Crystal; Space group; Case; Functional; Remark; Isotropic ⁸⁷Sr hyperfine coupling a [MHz]; Axial ⁸⁷Sr hyperfine coupling b (A∥ = a + 2b) [MHz]
tetragonal SrTiO3; I4/mcm; vacancy of Ti, charge -1, spin 1/2, about C1 symmetry, nucleus: Sr with 12 O at 2.50 to 2.94 Å, 2.5 Å from the atom with the most spin; DD-PBE0 on HSE06 geometries; "this charge is never the stable one; the state is in doubt; some of the distortion may be the host's own; the isotropic part lacks core polarization"; 0.75; -0.40